DFT results

Formula & Case & Functional & Remark & C_Q (e²qQ/h) of ⁷¹Ga [MHz] & Electric field gradient asymmetry parameter \\
\hline
amorphous Ga2O3 & Ga atom (bonded to 4 O; 3.55 Å from the defect) at an O vacancy (charge 0; the missing O was bonded to 3 Ga; nearest metals Ga at 1.4 Å, Ga at 1.7 Å, Ga at 2.3 Å, Ga at 3.3 Å and Ga at 3.4 Å) & DFT-r2SCAN & such values missed their lab check; a learned potential made the glass; includes a lasting rearrangement of the glass & -17.1 & 0.74 \\